Calculated properties

When the Zn_Cu defect in trigonal Al6CuNi3 in P3m1 (1/4 substitution) is calculated with HSE06, the density of states within about 0.4 eV of the Fermi level is 0.172 states/eV per atom.
When the Au_Rh defect in monoclinic Al3CoCuRh in C2 (1/4 substitution) is calculated with vdW-DF-cx, the density of states within about 0.4 eV of the Fermi level is 0.435 states/eV per atom.
When trigonal HfTaZr in P3m1 is calculated with PBEsol+SOC, the density of states within about 0.4 eV of the Fermi level is 1.339 states/eV per atom.
When the Co_Pd defect in cubic AlPd in P2_13 (1/16 substitution) is calculated with r2SCAN-L, the density of states within about 0.4 eV of the Fermi level is 0.338 states/eV per atom.
When monoclinic Ga3Pd2 in C2/m is calculated with optPBE-vdW, the density of states within about 0.4 eV of the Fermi level is 0.272 states/eV per atom.
We ran HSE06 on the Cd_Cu defect (6-fold site) in cubic Cu7LaO12 in Im-3 (1/14 substitution) (remark: doubtful: the cells may be in different spin or electronic states, so their differences needn't come from the stated change) and found that its density of states within about 0.4 eV of the Fermi level is 0.165 states/eV per atom.
When Br substituting for Se (site 6 of 9) in Ti2Sn3SSe9 in P1 (1 in 18) is calculated with HSE12s, the density of states within about 0.4 eV of the Fermi level is 0.104 states/eV per atom.
When trigonal Mo2S8WZr in P3m1 is calculated with OFR2, the density of states within about 0.4 eV of the Fermi level is 0.143 states/eV per atom.
We ran r2SCAN on orthorhombic Hf5IrNi2 in Fmmm and found that its density of states within about 0.4 eV of the Fermi level is 0.924 states/eV per atom.
When rhombohedral GaPd2RhSc4 in R-3m is calculated with r2SCAN, the density of states within about 0.4 eV of the Fermi level is 0.552 states/eV per atom.
We ran HSE06 on the Se_S defect (site 2 of 3) in monoclinic NbS3Te3W2 in Cm (1/9 substitution) and found that its density of states within about 0.4 eV of the Fermi level is 0.249 states/eV per atom.
We ran WC on hexagonal AsC2SeTi4 in P-6m2 and found that its density of states within about 0.4 eV of the Fermi level is 0.481 states/eV per atom.
We ran r2SCAN on orthorhombic GeLaZn in Cmcm and found that its density of states within about 0.4 eV of the Fermi level is 0.552 states/eV per atom, its shear modulus (Hill average) is 58.49 GPa, its Young's modulus (Hill average) is 140.2 GPa, its Poisson's ratio (Hill average) is 0.198, its longitudinal speed of sound in a polycrystal is 4.843 km/s and its transverse speed of sound in a polycrystal is 2.971 km/s.
We ran WC on tetragonal In3MoPt12 in P4/mmm and found that its density of states within about 0.4 eV of the Fermi level is 0.620 states/eV per atom.
When a neutral Ge-on-Sn antisite in Yb2SnGe2 in P4/mbm (30-atom cell) is calculated with HSE06 (remark: doubtful), the density of states within about 0.4 eV of the Fermi level is 0.360 states/eV per atom.
When hexagonal Au5Cu in P-62m is calculated with HSE06, the density of states within about 0.4 eV of the Fermi level is 0.273 states/eV per atom.